KHf₂N₃ (No. 164) / evGW0@PBEsol / calculated band gap 2.7 eV
NbMoB₂ (No. 26) / r2SCAN / electrical resistivity at 300 K 26 μΩ cm